Calculated properties

CaNi4O8 (R-3m) by r²SCAN+U => maximum magnetic moment on an individual atom 1.68 μ_B, magnetisation μ$_{0M}$ 0.00 T, magnetic energy difference ΔE = E$_{other}$ − E$_{FM}$ (lowest-energy other order) -3 meV per magnetic atom
tetragonal CsLi$_5$Se$_3$ (P4/nmm, #129) by DFT (PBE) => atomic volume 22.1 Å³/atom
rhombohedral K$_2$Ga$_3$Te$_4$ (R$\bar{3}$m, #166) by r²SCAN+rVV10 => density ρ 4.36 g/cm³, decomposition energy (negative if stable) 51 meV/atom, cohesive energy per atom 3.02 eV per atom
rhombohedral Ba$_2$Rh$_9$Cd$_2$In$_6$ (R$\bar{3}$m, #166) by DFT (r2SCAN) => bulk modulus K 116 GPa
monoclinic BaCrVF$_7$ (C2, #5) by DFT (r2SCAN) => heat of formation -3.46 eV per atom
Ba3BeZn2Si3 (P-62m) by DFT (r2SCAN) => atomic volume 25.9 Å³/atom
orthorhombic Rb$_2$BiAs (P2$_1$2$_1$2$_1$, #19) by r²SCAN+rVV10 => density ρ 4.76 g/cm³, cohesive energy per atom 2.29 eV per atom
cubic rubidium hexachloroplumbate(IV) (Fm$\bar{3}$m, #225) by Slack's formula on r²SCAN+rVV10's elastic constants => Slack-model lattice thermal conductivity κ$_L$ at 300 K 0.8 W/mK
Sc2Pb (P4/nmm) by DFT (r2SCAN) (remark: the magnetic order is undecided) => magnetic energy difference ΔE = E$_{other}$ − E$_{FM}$ (lowest-energy other order) 1 meV per magnetic atom
ThAsN (P4/nmm) by DFT (r2SCAN) => heat of formation -1.41 eV per atom
orthorhombic MgAuCl$_3$ (Pnma, #62) by hybrid DFT (HSE06) => computed energy band gap 4.07 eV
hexagonal Sr$_5$Sb$_3$Cl (P6$_3$/mcm, #193) by DFT (PBE) => computed E$_g$^dir 0.25 eV